{"compound": "Ga2SeS", "system": "neutral Ga vacancy (next to 1 Ga, 2 S and 1 Se) in a sheet, 36-atom cell", "method": "HSE06@PBE", "theoretical widest gap near the Fermi level [eV]": 2.304, "theoretical gap between filled and empty levels [eV]": 0.349, "net spin moment of the cell [μB]": 1, "largest spin moment on one atom [μB]": 0.171}
{"compound": "Ga8Te4Se3S", "space_group": "P3m1, no. 156", "method": "HSE06@PBE", "theoretical widest gap near the Fermi level [eV]": 0.812, "theoretical gap between filled and empty levels [eV]": 0.812}